First-principles data

At the evGW0@PBEsol level, caesium niobate in P4mm (keeping the TlNbO₃ lattice) shows a computed lowest direct bandgap of 4.343 eV.

According to HSE06, strontium orthogermanate in P2₁/m (at 6 GPa) has a computed lowest direct bandgap of 5.765 eV.

At the HISS level, InGaTe₃ in P2₁/m shows a computed lowest direct bandgap of 0.458 eV.

At the HSEsol level, 27R-silicon carbide ((0001) biaxial strain, ε = -1.6%) shows a computed lowest direct bandgap of 4.156 eV. Measurements on unstrained SiC (3C, F-43m) find a smallest direct gap of 6.0 eV (298 K).

At the DD-RSH-CAM level, SbOCl₂Br in C2/m shows a computed lowest direct bandgap of 3.263 eV.

At the RS-DDH level, CsKRb₂Mg₄Bi₄ in I4mm shows a computed lowest direct bandgap of 1.041 eV.

According to HSE06, GaAl₂P₂Sb in I4̄m2 has a computed lowest direct bandgap of 1.774 eV.

According to GLLB-SC, γ-triphosphorus pentanitride (at 4 GPa) has a computed lowest direct bandgap of 5.634 eV.

At the optB88-vdW+U level, CsRbLi₂Zn₂O₄ in C222 (-2% strain applied along the [001] axis) shows a computed lowest direct bandgap of 2.865 eV.

At the r2SCANh level, rhombohedral perovskite LAO shows a computed lowest direct bandgap of 5.256 eV. In the lab, LaAlO3 (R-3c) shows a band gap of 5.6 eV (perovskite).

At the RS-DDH level, Al6P5As in P-4m2 (+0.8% uniaxial strain along [001]) shows a computed lowest direct bandgap of 2.215 eV.

According to evGW0@r2SCAN, NaAu2PSe4 in I222 (at 1.5 GPa) has a computed lowest direct bandgap of 2.139 eV.